Computed values

When YTlOSe [Pmm2] (ε$_{biax}$ = +1.6% in the (010) plane) is calculated with B3LYP, the theoretical smallest direct gap is 2.448 eV.
When magnesium monosulfide [P3m1] is calculated with r2SCAN meta-GGA, the theoretical smallest direct gap is 4.135 eV.
We ran mBJ on RbCuO [I4/mmm] and found that its theoretical smallest direct gap is 2.006 eV.
We ran HSE06@PBE on Cd$_2$HgS$_2$Se [P3m1] and found that its theoretical smallest direct gap is 0.939 eV.